First-principles data

According to r2SCAN, In_Mg in MgHg₃S₄ (P4̄3m, cubic) (1/4 substitution) has a calculated widest gap near the Fermi level of 0.588 eV and a calculated gap between filled and empty levels of 0.000 eV.
At the optPBE-vdW level, Ga_Sn in SnH₂F₂ (P2₁, monoclinic) (1/6 substitution) (remark: doubtful: it includes the strain energy of another functional's geometry) shows a substitution energy of 1.15 eV.
At the r²SCAN+D3(BJ)-ATM level, V₃PO₇ (112̄0) (R3m, rhombohedral) (slab thickness = 12.0 Å) shows an ionization potential of 4.54 eV.
According to vdW-DF2, neutral Kᵢ in CsKNa₂Te₂ (P4mm, tetragonal) (24 atoms per supercell, pure elements as reference) (remark: doubtful: it includes the strain energy of another functional's geometry) has a defect formation energy of 1.57 eV.
According to PBEsol, AuSbS₂ (P1̄, triclinic) (remark: without LO-TO splitting) has a top optical phonon of 391 cm⁻¹.
According to PBEsol, La₂RuAlO₆ (R3̄, rhombohedral) has a lowest optical phonon at the zone centre (negative if imaginary) of 66.46 cm⁻¹.
According to PBEsol, Fe₅PtPdNi₃ (110) (P4mm, tetragonal) (slab thickness = 5.5 Å) (remark: doubtful) has a spin polarisation near the Fermi level of -66.38 %.
At the PBEsol level, Mg_Na (site 1 of 2) in Na₂TlSbI₆ (R3, rhombohedral) (1/8 substitution) shows a substitution energy of 1.12 eV.
According to HSE06, neutral V_Cu (site 4 of 4) in Cu₈In₃Sn (Cm, monoclinic) (36 atoms per supercell, pure elements as reference) (remark: doubtful: it includes the strain energy of another functional's geometry) has a defect formation energy of 0.86 eV.
At the r²SCAN+SOC level, Na_Ca in CaYSe₂ (P4/mmm, tetragonal) (1/8 substitution) shows a density of states within about 0.4 eV of the Fermi level of 0.275 states/eV per atom.
According to PBEsol, a neutral In vacancy in Mg4In2N (I41/amd) (28-atom cell) has a density of states within about 0.4 eV of the Fermi level of 0.249 states/eV per atom.
According to r2SCAN, neutral Bᵢ in PdAu₃Cu₂In₃ (P6̄2m, hexagonal) (supercell of 27 atoms) has a largest shift of a host atom of 0.475 Å.